When Ca₃Ni₈Ag (R3m) is calculated with r2SCAN meta-GGA, the formation energy is -0.08 eV per atom.
We ran r2SCAN meta-GGA on Y₆HfS₈ (Fm-3m) and found that its formation energy is -2.22 eV per atom.
We ran r2SCAN meta-GGA on BaCu₂F₈ (P-1) and found that its formation energy is -2.33 eV per atom.
When C₃H₁₈N₃Na₃O₉S₃ (R-3) is calculated with r2SCAN+rVV10, the formation energy is -0.89 eV per atom.
We ran r2SCAN meta-GGA on Ta4GeC2As (P-6m2) and found that its formation energy is -0.60 eV per atom.
We ran r2SCAN meta-GGA on Zr₆SnBi (Amm2) and found that its formation energy is -0.34 eV per atom.
We ran r2SCAN meta-GGA on Li₂Ba₂TeO₆ (R-3m) and found that its formation energy is -2.28 eV per atom.
When Ag₃Cu₄F₁₂ (I4/mmm) is calculated with r2SCAN meta-GGA, the formation energy is -1.61 eV per atom.
We ran r2SCAN+rVV10 on C₇H₅NO₃S (P2₁/c) and found that its formation energy is -0.30 eV per atom.
When HfZrNi (Fmmm) is calculated with r2SCAN meta-GGA, the formation energy is -0.32 eV per atom.
When Ba₂PmMoO₆ (C2/m) is calculated with r2SCAN+U, the formation energy is -3.01 eV per atom.
When Au3As (Pmmn) is calculated with r2SCAN meta-GGA, the formation energy is 0.15 eV per atom.
We ran r2SCAN+rVV10 on Cs₃Bi₂I₆Cl₃ (P-3m1) and found that its formation energy is -1.32 eV per atom.
We ran r2SCAN meta-GGA on Ca5Cd3 (P4/mmm) and found that its formation energy is -0.29 eV per atom.
We ran r2SCAN+rVV10 on Cs₂HgIn₂Br₆ (P-1) and found that its formation energy is -1.23 eV per atom.
We ran r2SCAN+rVV10 on CePu3I8 (C2/m) and found that its formation energy is -1.38 eV per atom.
We ran r2SCAN+rVV10 on ZnPSeS₂ (C2/m) and found that its formation energy is -0.48 eV per atom.
When Nb₅GaSi₂ (I4/mcm) is calculated with r2SCAN meta-GGA, the formation energy is -0.66 eV per atom.
When Ca₃Ge₃V₂O₁₂ (P-1) is calculated with r2SCAN+U, the formation energy is -2.66 eV per atom.
When CaBi₂TiO₆ (R3) is calculated with r2SCAN meta-GGA, the formation energy is -2.30 eV per atom.
When nickel carbonate (Pna2₁) is calculated with r2SCAN+U, the formation energy is -1.38 eV per atom. Experiment gives NiCO3 (R-3c) a formation enthalpy of -689.1 kJ/mol (single crystal, 298 K).
When SrPd₂Pt₃ (P6/mmm) is calculated with r2SCAN meta-GGA, the formation energy is -0.57 eV per atom.
We ran r2SCAN meta-GGA on Sr₃Ga₉Al₂ (Immm) and found that its formation energy is -0.38 eV per atom.
We ran r2SCAN+rVV10 on Rb₂HgNp₂Se₆ (C2/m) and found that its formation energy is -1.30 eV per atom.